Q: What does SevenNet-0 (machine-learned potential) give for Ag2MgSiS4 (space group I-4, no. 82) (+1.5% biaxial strain parallel to (001))?
A: The strain energy per atom is 1.403 meV/atom and the average in-plane stress (tensile positive) is 0.666 GPa.

Task: estimate the MACE-MPA-0 (machine-learned potential) result for Ni9Fe2Mn (space group P4/mmm, no. 123) (+2.25% (001) biaxial strain, out-of-plane dimension fixed).
Answer: strain energy per atom 14.68 meV/atom and average in-plane stress (tensile positive) 8.727 GPa

Q: What does SevenNet-0 (machine-learned potential) give for ordered Hf0.25Ti0.75O2 (space group P2/m, no. 10) (-0.5% biaxial strain parallel to (001))?
A: The strain energy per atom is 0.485 meV/atom and the average in-plane stress (tensile positive) is -1.387 GPa.

Q: What does PET-OMAD-S (machine-learned potential) give for ordered GaTe0.25Se0.25S0.5 (space group Fmm2, no. 42) (uniaxial strain ε = -0.5% along [001])?
A: The strain energy per atom is 0.012 meV/atom and the uniaxial tensile stress (negative in compression) is -0.069 GPa.

Q: What does MACE-MPA-0 (machine-learned potential) give for YbH2 (space group Pnma, no. 62) (uniaxial strain ε = -2% along [100])?
A: The strain energy per atom is 1.197 meV/atom and the uniaxial tensile stress (negative in compression) is -1.648 GPa.

Task: estimate the CHGNet 0.3.0 (machine-learned potential) result for Cd3S2Te (space group P3m1, no. 156) (-3% biaxial strain parallel to (0001)).
Answer: strain energy per atom 7.503 meV/atom and average in-plane stress (tensile positive) -1.343 GPa

Q: What does PET-MAD-S 1.6 (machine-learned potential) give for rhombohedral Bi (space group R-3m, no. 166) (applied [1-100]–[0001] shear of +1.5%) (remark: doubtful: it relaxed to a cell whose proportions differ from the given one's by over 8%)?
A: The strain energy per atom is 0.226 meV/atom and the shear stress τ is 0.138 GPa.

Task: estimate the MACE-MPA-0 (machine-learned potential) result for Sn2Ag3Cu3 (space group P4mm, no. 99) (-1.5% biaxial strain parallel to (001)).
Answer: strain energy per atom 1.232 meV/atom and average in-plane stress (tensile positive) -0.733 GPa

Q: What does DFT (PBEsol) give for ordered Ga0.75Al0.25N (space group P3m1, no. 156) (+2% biaxial strain parallel to (0001))?
A: The strain energy per atom is 11.58 meV/atom and the average in-plane stress (tensile positive) is 8.057 GPa.

Q: What does SevenNet-l3i5+D3(BJ) (machine-learned potential) give for ordered SrHf0.5Ti0.5O3 (space group Pmm2, no. 25) (uniaxial strain ε = +2% along [010])?
A: The strain energy per atom is 4.166 meV/atom and the uniaxial tensile stress (negative in compression) is 5.046 GPa.

Q: What does DFT (PBEsol) give for tetragonal HfO2 (uniaxial strain ε = +0.8% along [100])?
A: The strain energy per atom is 0.479 meV/atom and the uniaxial tensile stress (negative in compression) is 1.874 GPa.

Task: estimate the WC result for cubic Li2S (+2% biaxial strain parallel to (001)).
Answer: strain energy per atom 3.520 meV/atom and average in-plane stress (tensile positive) 1.761 GPa

Q: What does PBE+D3(BJ) give for sylvanite (AgAuTe4) (-3% biaxial strain parallel to (100)) (remark: doubtful)?
A: The strain energy per atom is 11.55 meV/atom.

Task: estimate the DFT (PBE) result for Al2AsP (space group R3m) (+1% biaxial strain in the (11-20) plane).
Answer: strain energy per atom 2.176 meV/atom and average in-plane stress (tensile positive) 1.552 GPa

Q: What does DFT (PBEsol) give for ordered In0.75Ga0.25As (space group Pmm2, no. 25) (+1% biaxial strain parallel to (001))?
A: The strain energy per atom is 1.115 meV/atom and the average in-plane stress (tensile positive) is 0.716 GPa.

Q: What does Tersoff (force field) give for ordered Ge0.75Si0.25 (space group P3m1, no. 156) (uniaxial strain ε = +2.4% along [1-100])?
A: The strain energy per atom is 5.600 meV/atom and the uniaxial tensile stress (negative in compression) is 3.404 GPa.

Task: estimate the DFT (PBE) result for ScPO4 (space group I-4, no. 82) (+2.4% biaxial strain parallel to (001)).
Answer: strain energy per atom 4.036 meV/atom and average in-plane stress (tensile positive) 1.265 GPa

Q: What does DFT (PBEsol) give for ordered Cd0.5Zn0.5Se0.75Te0.25 (space group Cm, no. 8) (-3% biaxial strain parallel to (001))?
A: The strain energy per atom is 11.28 meV/atom and the average in-plane stress (tensile positive) is -2.267 GPa.

Q: What does MACE-MPA-0 (machine-learned potential) give for Ni12PtFeMn2 (space group Pmmm, no. 47) (+2% biaxial strain parallel to (010))?
A: The strain energy per atom is 6.591 meV/atom and the average in-plane stress (tensile positive) is 4.327 GPa.

Task: estimate the r2SCAN meta-GGA result for AlIn2As3 (space group I-4m2, no. 119) (-1.2% biaxial strain parallel to (110)).
Answer: strain energy per atom 2.257 meV/atom and average in-plane stress (tensile positive) -1.135 GPa

Task: estimate the DFT (PBEsol) result for TaO2F (space group P4/mmm, no. 123) (uniaxial strain ε = +0.75% along [110]).
Answer: strain energy per atom 0.510 meV/atom and uniaxial tensile stress (negative in compression) 1.571 GPa

Task: estimate the PET-OMat-S (machine-learned potential) result for NiCoHfSi2 (space group I-4m2, no. 119) (+1% strain along [110], no Poisson relaxation).
Answer: strain energy per atom 1.238 meV/atom and uniaxial tensile stress (negative in compression) 2.857 GPa

Q: What does DFT (PBEsol) give for Hg2CdTe3 (space group Imm2, no. 44) (-1.2% biaxial strain parallel to (001))?
A: The strain energy per atom is 1.252 meV/atom and the average in-plane stress (tensile positive) is -0.476 GPa.

Q: What does SevenNet-0 (machine-learned potential) give for Ag2KAsO4 (space group I-42m, no. 121) (uniaxial strain ε = +3% along [110])?
A: The strain energy per atom is 1.418 meV/atom and the uniaxial tensile stress (negative in compression) is 0.918 GPa.